DFT results

With DFT-r2SCAN, we obtain for Gd6MnO12 (No. 148) an E_f of -3.2 eV atom⁻¹.
Calculations on pyrite-type RhSe2 with r2SCAN+D3 yield a net magnetic moment μ of 0.0 μ_B/atom.